Task: estimate the r2SCAN result for Fe2GeSi (P21) (at 4.5 GPa).
Answer: N(E) within ~0.2 eV of EF 0.738 states/eV per atom, spin polarization near the Fermi level -59.18 % and highest spin magnetic moment among all atomic sites 1.420 Bohr magnetons